{"compound": "Zr5GeSb3", "space_group": "No. 193", "system": "point defect Al_{Ge}, 1 out of 4", "method": "PET-OMat-S (machine-learned potential)", "ΔE_sub [eV]": 0.7}